{"formula": "triclinic FeNi3Si2P10", "sg": "P-1", "case": "(11-1) face, spin-restricted", "xc": "DFT (r2SCAN)", "electron work function [eV]": 5.37}
{"formula": "TaBe", "sg": "Cmcm", "case": "(010) surface", "xc": "DFT (r2SCAN)", "electron work function [eV]": 3.61}
{"formula": "tetragonal NiZnP", "sg": "P4/nmm", "case": "(101) face, spin-restricted", "xc": "DFT (r2SCAN)", "electron work function [eV]": 4.00}
{"formula": "orthorhombic Zr2Sn", "sg": "Pnma", "case": "(013) face", "xc": "DFT (r2SCAN)", "electron work function [eV]": 3.96}
{"formula": "rhombohedral Ni2Pt3", "sg": "R-3m", "case": "(0001) face", "xc": "DFT (r2SCAN)", "electron work function [eV]": 5.18}
{"formula": "trigonal NiCuBi2", "sg": "P-3m1", "case": "(01-12) face, spin-restricted", "xc": "DFT (r2SCAN)", "electron work function [eV]": 4.31}
{"formula": "tetragonal ordered Ta0.5Nb0.5", "sg": "P4/nmm", "case": "(113) face", "xc": "DFT (r2SCAN)", "electron work function [eV]": 3.78}
{"formula": "orthorhombic NiCuGe2", "sg": "Pmma", "case": "(111) face, spin-restricted", "xc": "DFT (r2SCAN)", "electron work function [eV]": 4.53}
{"formula": "monoclinic Na3Li2Cu5O6F2", "sg": "P2_1/m", "case": "(001) face", "xc": "DFT (r2SCAN)", "electron work function [eV]": 3.65}
{"formula": "rhombohedral Y2WIr3", "sg": "R-3m", "case": "(11-23) face", "xc": "DFT (r2SCAN)", "electron work function [eV]": 3.88}
{"formula": "Pd2AuIn", "sg": "P4/mmm", "case": "(212) surface", "xc": "DFT (r2SCAN)", "electron work function [eV]": 4.64}
{"formula": "half-Heusler TaCoSn", "sg": "F-43m", "case": "(110) surface, no spin", "xc": "DFT-PBEsol", "electron work function [eV]": 4.57}
{"formula": "hexagonal ReB2", "sg": "P63/mmc", "case": "(21-30) surface", "xc": "DFT (r2SCAN)", "electron work function [eV]": 4.84}
{"formula": "rhombohedral Sc2BiSb", "sg": "R-3m", "case": "(10-14) face", "xc": "DFT (r2SCAN)", "electron work function [eV]": 4.20}
{"formula": "hexagonal CsLa2Y2Te5", "sg": "P6_3/mmc", "case": "(0001) face", "xc": "r2SCAN+rVV10", "electron work function [eV]": 1.66}
{"formula": "ZrCoSi", "sg": "P-62m", "case": "(20-21) surface, no spin", "xc": "DFT-PBEsol", "electron work function [eV]": 4.14}
{"formula": "TiTaAl2", "sg": "Pmmn", "case": "(100) surface", "xc": "DFT (r2SCAN)", "electron work function [eV]": 4.48}
{"formula": "tetragonal ScHfGe", "sg": "I4/mmm", "case": "(001) face", "xc": "DFT (r2SCAN)", "electron work function [eV]": 3.13}
{"formula": "monoclinic LaGa4Ge2", "sg": "C2", "case": "(201) face", "xc": "DFT (r2SCAN)", "electron work function [eV]": 3.96}
{"formula": "orthorhombic LaPtCd2", "sg": "Cmcm", "case": "(113) face", "xc": "r2SCAN+rVV10", "electron work function [eV]": 3.72}
{"formula": "monoclinic Ta3GaSi5", "sg": "C2", "case": "(100) face", "xc": "DFT (r2SCAN)", "electron work function [eV]": 4.26}
{"formula": "rhombohedral Hf9Ta7N24", "sg": "R-3", "case": "(40-41) face", "xc": "DFT (r2SCAN)", "electron work function [eV]": 5.65}
{"formula": "hexagonal Fe3AlTe2", "sg": "P6_3/mmc", "case": "(0001) face", "xc": "DFT (r2SCAN)", "electron work function [eV]": 4.69}
{"formula": "orthorhombic MgHf2N3", "sg": "Pnma", "case": "(010) face", "xc": "DFT (r2SCAN)", "electron work function [eV]": 2.16}
{"formula": "hexagonal Rb2Na", "sg": "P6_3/mmc", "case": "(10-11) face", "xc": "r2SCAN+rVV10", "electron work function [eV]": 2.18}
{"formula": "tetragonal Sc4Ir5Ga", "sg": "P4/mmm", "case": "(001) face", "xc": "DFT (r2SCAN)", "electron work function [eV]": 4.73}
{"formula": "monoclinic Ta4W4CuCd", "sg": "C2/m", "case": "(001) face", "xc": "DFT (r2SCAN)", "electron work function [eV]": 4.24}
{"formula": "orthorhombic PtAlSi", "sg": "Cmce", "case": "(311) face", "xc": "DFT (r2SCAN)", "electron work function [eV]": 4.50}
{"formula": "orthorhombic Ti2Nb2N3", "sg": "Pmma", "case": "(100) face", "xc": "DFT (r2SCAN)", "electron work function [eV]": 3.16}
{"formula": "tetragonal Y2Pd", "sg": "I4/mcm", "case": "(332) face", "xc": "DFT (r2SCAN)", "electron work function [eV]": 3.25}
{"formula": "tetragonal CoNiB", "sg": "P4/mbm", "case": "(111) face", "xc": "DFT (r2SCAN)", "electron work function [eV]": 4.75}
{"formula": "tetragonal BaNi2P4", "case": "(312) face, spin-restricted", "xc": "DFT (r2SCAN)", "electron work function [eV]": 3.51}